First-principles data

According to r²SCAN, ScRhAl in Pnma, No. 62 has a bulk modulus K of 130 GPa. At the r²SCAN level, ScVO2(SeO3)2 in P2_1/c, No. 14 shows a bulk modulus K of 37 GPa. According to r2SCAN+rVV10, ordered AlSb0.25As0.75 in P-43m, No. 215 has a bulk modulus K of 71 GPa. According to r²SCAN, Cs2KCrH6 in Fm-3m, No. 225 has a bulk modulus K of 22 GPa. According to r²SCAN, SrCa2Al6 in P6/mmm has a bulk modulus K of 42 GPa. According to r2SCAN+rVV10, Y4ZnTe3 in Cmmm has a bulk modulus K of 62 GPa. According to r²SCAN, SrGaN in P4/nmm, No. 129 has a bulk modulus K of 64 GPa. According to r2SCAN+rVV10, La4SiSbTe2 in P2/m has a bulk modulus K of 59 GPa. According to r2SCAN+rVV10, Ca5Ge2Te2 in Cmce, No. 64 has a bulk modulus K of 46 GPa. According to r²SCAN, VPt6Sn in P4/mmm, No. 123 has a bulk modulus K of 234 GPa. At the r²SCAN level, Zr4PdSn in P4/mcc shows a bulk modulus K of 118 GPa. According to r2SCAN+rVV10, ZrSnO3 in R-3, No. 148 has a bulk modulus K of 40 GPa. According to r²SCAN, Y2Ag3SbSe6 in C2/m, No. 12 has a bulk modulus K of 62 GPa. According to r2SCAN+U, Ba2MnZrO6 in Fm-3m, No. 225 has a bulk modulus K of 170 GPa. At the r²SCAN level, YMgInAl in Pmmm, No. 47 shows a bulk modulus K of 63 GPa. According to r²SCAN, YIr2CuB in P4/mmm has a bulk modulus K of 196 GPa. According to r²SCAN, SrRh6SiSb3 in P-6m2, No. 187 has a bulk modulus K of 164 GPa. According to r2SCAN+rVV10, MgAl2Se4 in I-42m, No. 121 has a bulk modulus K of 43 GPa. According to r²SCAN, AgZnPO4 in P2_1/c, No. 14 has a bulk modulus K of 69 GPa. At the r²SCAN level, BaInGaF6 in P3m1, No. 156 shows a bulk modulus K of 47 GPa. According to r²SCAN, CaRhGa3 in I4mm, No. 107 has a bulk modulus K of 79 GPa. At the r2SCAN+rVV10 level, BaSr2Al2 in Cmc2_1, No. 36 shows a bulk modulus K of 20 GPa. At the r2SCAN+rVV10 level, Sn4SbP2 in R-3m, No. 166 shows a bulk modulus K of 56 GPa. At the r²SCAN level, YbBi2O4Cl in P4/mmm, No. 123 shows a bulk modulus K of 79 GPa.